Calculated properties

## ordered Ba0.4Sr0.4Ca0.2TiO3 (space group #6), (10-1) surface
r²SCAN results
surface energy σ: 1.25 J m-2